Computed values

We ran HSE on Ag_Nb in AgNb3O8 (space group Ibam, #72) (8j, frac. coords. 0.24 0.23 0) (remark: further charges may be stable) and found that its transition level above valence band (-3/-4) is 2.05 eV and its transition level below conduction band (-3/-4) is 0.99 eV.
When the (10-10) surface of Au2NbVS4 (space group P-6m2) (ending in Nb over Au2S4) is calculated with r²SCAN, the work function is 4.55 eV.
We ran HSE on C on O's site next to interstitial F in monoclinic ZrO2 (space group P21/c) (remark: C_O–F_i(+2) can rearrange into a lower defect; C_O–F_i can rearrange into a lower defect; F_i can rearrange into a lower defect) and found that its binding energy (positive if they attract) (C_O(+3) + F_i(-1) → C_O–F_i(+2)) is 2.03 eV.
When H_i in KLaS2 (space group R-3m, #166) (in the growth environment that most promotes this defect) is calculated with r2SCAN+rVV10 with HSE06 band edges, the formation energy with Fermi level in mid gap is 1.42 eV.
We ran r²SCAN on the (11-20) surface of Ti6SiAs2 (space group P-62m) (ending in 2 Ti over SiAs2 and, on the other side, ending in Ti over 2 Ti) and found that its mean surface energy is 2.04 J/m² and its mean tensile surface stress averaged over directions is 1.2 N/m.
When Al on Sn's site in SrSnV2O8 (space group C2/c) is calculated with r2SCAN with HSE06 band edges, the emission width at 300 K (electron capture at charge 0) is 0.65 eV.
We ran r²SCAN on the (110) surface of LaO12Y7 (space group C2/c, #15) (top layer YO2, then O and, on the other side, top layer YO2, then Y2O2, YO2 and O) and found that its mean surface energy is 1.22 J/m², its filled surface states above valence top is 0.24 eV, its empty surface states below conduction bottom is 0.87 eV and its mean tensile surface stress averaged over directions is 0.5 N/m.
When the (001) surface of AgMnO8P2 (space group C2/m, #12) (top layer half a layer of Ag, then O) is calculated with r²SCAN, the surface energy is 0.54 J/m2.